According to r2SCAN+rVV10, Pca2_1 HfO2:Zr (50% of cation sites) with the dopants placed in successive adjacent cation planes perpendicular to the polar phase's c axis (unclamped Hf16Zr16O64 supercell, homogeneous polarization inversion that interconverts the polar and nonpolar layers) (remark: not checked against measurements; another path to the same state is lower) has a switching barrier of 95.7 meV per formula unit.
According to RPBE//r2SCAN+rVV10, phenylphosphonic acid adsorbed on clean Mo(110) surface (1.12 nm² supercell) (remark: not checked against measurements) has a molecular adsorption energy (negative if bound) of -1.43 eV.